According to DFT (PBEsol), a tetragonal Ag1 Hf2(001) slab (I4/mmm) (11.8 Å film) has a work function of 3.9 eV. At the DFT-LDA level, an orthorhombic ordered Hf0.5Ti0.5N(010) slab (Pmmn) (6.6 Å film) shows a work function of 2.7 eV.